We ran LDA on a two-dimensional (2D) nanosheet of monoclinic HfSeTe in P2/m (1 layer) (remark: doubtful: it includes the strain energy of another functional's geometry) and found that its energy of formation is -0.99 eV/atom.
We ran r2SCAN on a neutral nitrogen self-interstitial in tetragonal HfTi2N3 in I4/mmm (30-atom cell, from the pure elements) (remark: doubtful: it includes the strain energy of another functional's geometry) and found that its defect formation energy is 3.25 eV.